DFT results

| Formula | Symmetry | Method | net spin moment [μB/atom] |
|---|---|---|---|
| NaVSb₂ | #187 | DFT-PBEsol | 0.00 |
| Ba2PdCd | Amm2 | DFT-PBE | 0.00 |